Calculated properties

We ran HSE06 on r2SCAN geometries on a Ga atom (bonded to 5 O; 3.28 Å from the defect) at interstitial H (charge -1; as H on metal; nearest metals Ga at 1.7 Å, Zn at 1.9 Å, Ga at 2.5 Å, Ga at 2.6 Å and Ga at 3.2 Å) in a-InGaZnO (In:Ga:Zn = 1:4:1) (remark: such values missed their lab check; a learned potential made the glass; usually not the lowest form at this charge) and found that its gallium-71 quadrupolar coupling C_Q is -16.5 MHz.
When Ga-site Tc in monoclinic InGaZnO4 (indium gallium zinc oxide) [#10] (Ga and Zn ordered in rows, charge +1, spin 3/2, about Cs symmetry, nucleus: Ga with 5 O at 1.86 to 2.21 Å, 3.41 Å from the atom with the most spin, mean of 2 alike) is calculated with PBEsol on HSE06 geometries (remark: the isotropic part lacks core polarization), the ⁶⁹Ga isotropic hyperfine coupling is 67.8 MHz and the axial hyperfine coupling constant b of ⁶⁹Ga (with A∥ = a + 2b) is 1.82 MHz.